Relaxed structures from a DFT study of In on Ga's site next to Si on Ga's site in GaN (P63mc)

They can include metastable forms, forms that only their symmetry keeps from distorting, and reference structures, such as a clean host or a free molecule. Many lattices were held, and may come from another functional. Learned potentials proposed many of the starting structures, and made any amorphous part.

A supercell with the defect (76 Ga, 1 In, 78 N and 1 Si atoms, charge +1), relaxed in r2SCAN:
156
Lattice="11.1438 -2.7574 5.1846 -1.592 -8.2721 10.3692 6.3679 -5.5148 -10.3692" pbc="T T T"
N 7.956 -6.435 -8.417
Ga 6.365 -7.352 -7.773
N 6.368 -7.351 -5.817
N 12.726 -7.37 -5.826
N 9.548 -7.35 -5.822
N 4.775 -4.591 -5.83
Ga 6.371 -9.192 -5.186
Ga 4.782 -6.422 -5.181
Ga 7.958 -6.431 -5.18
Ga 11.141 -6.436 -5.181
N 6.363 -3.689 -3.262
N 6.367 -9.194 -3.232
N 9.549 -9.185 -3.238
N 12.736 -9.194 -3.228
N 15.919 -9.194 -3.234
N 4.777 -6.427 -3.217
N 7.954 -6.424 -3.216
N 11.144 -6.439 -3.231
N 3.194 -3.682 -3.217
Ga 4.774 -10.111 -2.592
Ga 7.961 -10.111 -2.596
Ga 11.137 -10.101 -2.592
Ga 14.331 -10.106 -2.589
Ga 6.367 -7.361 -2.594
Ga 12.738 -7.353 -2.592
Ga 15.917 -7.352 -2.602
Ga 9.549 -7.35 -2.595
Ga 4.788 -4.593 -2.6
Ga 7.939 -4.586 -2.602
N 6.372 -12.868 -0.638
N 4.775 -10.11 -0.637
N 7.964 -10.117 -0.641
N 11.124 -10.075 -0.64
N 14.338 -10.086 -0.637
N 6.368 -7.361 -0.64
N 12.737 -7.35 -0.637
N 3.197 -7.336 -0.637
N 9.529 -7.321 -0.638
N 4.893 -4.553 -0.587
N 11.127 -4.616 -0.64
N 7.813 -4.514 -0.59
N 3.155 -1.844 -0.646
Ga 7.968 -11.957 -0.001
Ga 4.783 -11.946 0.011
Ga 11.128 -11.905 0.001
Ga 14.342 -11.915 -0.001
Ga 3.191 -9.184 0.011
Ga 6.37 -9.205 0.002
Ga 9.535 -9.171 0.003
Ga 12.735 -9.185 0
Ga 4.79 -6.45 0.012
Ga 7.934 -6.431 0.007
Ga 11.146 -6.443 0.003
Ga 14.33 -6.435 0.002
Ga 3.189 -3.666 0.006
Si 6.336 -3.704 -0.008
Ga 9.559 -3.689 0.004
Ga 1.572 -0.916 0.001
N 6.361 -3.677 1.78
N 3.186 -3.675 1.95
N 9.547 -3.674 1.949
N 9.549 -14.712 1.951
N 7.965 -11.951 1.952
N 4.779 -11.946 1.961
N 11.144 -11.947 1.953
N 14.327 -11.947 1.955
N 3.185 -9.191 1.961
N 6.37 -9.193 1.955
N 9.547 -9.187 1.955
N 12.736 -9.192 1.953
N 1.598 -6.433 1.952
N 4.781 -6.438 1.955
N 7.956 -6.43 1.951
N 11.148 -6.436 1.954
Ga 6.37 -12.869 2.59
Ga 9.555 -12.865 2.593
Ga 12.735 -12.844 2.628
Ga 4.778 -10.108 2.597
Ga 7.96 -10.113 2.598
Ga 11.142 -10.106 2.592
Ga 14.327 -10.108 2.593
Ga 3.181 -7.356 2.596
Ga 6.371 -7.362 2.6
Ga 9.556 -7.35 2.59
Ga 12.738 -7.357 2.592
Ga 1.59 -4.598 2.594
Ga 4.766 -4.602 2.57
Ga 7.96 -4.595 2.566
Ga 11.143 -4.599 2.592
Ga 3.173 -1.835 2.598
Ga 6.349 -1.842 2.604
N 6.371 -12.871 4.541
N 9.556 -12.87 4.546
N 1.588 -10.113 4.549
N 11.15 -10.107 4.544
N 3.194 -7.353 4.545
N 12.763 -7.355 4.546
N 9.563 -7.347 4.538
N 1.597 -4.595 4.545
N 4.786 -4.586 4.515
N 7.946 -4.584 4.513
N 11.135 -4.599 4.542
N 14.339 -15.628 4.57
N 12.738 -12.852 4.571
N 4.779 -10.105 4.553
N 7.96 -10.111 4.557
N 6.375 -7.356 4.552
Ga 12.734 -14.705 5.177
Ga 4.777 -11.951 5.157
Ga 7.96 -11.957 5.18
Ga 11.141 -11.943 5.196
Ga 3.18 -9.191 5.181
Ga 6.368 -9.193 5.2
Ga 9.559 -9.186 5.176
Ga 12.739 -9.192 5.188
Ga 1.608 -6.434 5.187
Ga 4.779 -6.428 5.17
Ga 7.97 -6.426 5.168
Ga 11.155 -6.435 5.184
Ga 3.186 -3.674 5.177
Ga 6.366 -3.681 5.197
Ga 9.546 -3.681 5.185
N 12.732 -14.707 7.132
N 7.948 -11.966 7.139
N 11.137 -11.948 7.147
N 3.18 -9.195 7.142
N 9.564 -9.185 7.123
N 1.596 -6.436 7.141
N 4.766 -6.419 7.118
N 7.971 -6.423 7.117
N 11.149 -6.433 7.137
N 6.358 -9.196 7.179
Ga 4.75 -10.144 7.744
Ga 7.989 -10.122 7.745
Ga 6.368 -7.316 7.741
Ga 9.549 -12.875 7.776
Ga 12.733 -12.87 7.776
Ga 1.579 -10.109 7.77
Ga 11.15 -10.108 7.776
Ga 0.004 -7.353 7.777
Ga 3.19 -7.352 7.771
Ga 9.553 -7.35 7.77
N 4.652 -10.336 9.733
N 8.086 -10.181 9.676
N 11.174 -10.114 9.728
N 3.204 -7.383 9.73
N 9.55 -7.353 9.727
N 6.359 -7.213 9.676
Ga 11.136 -11.951 10.363
Ga 3.137 -9.217 10.375
In 6.366 -9.196 10.357
Ga 9.596 -9.193 10.367
N 11.136 -11.949 12.317
N 9.553 -9.193 12.322
N 6.366 -9.193 12.465
Ga 7.98 -10.114 12.999
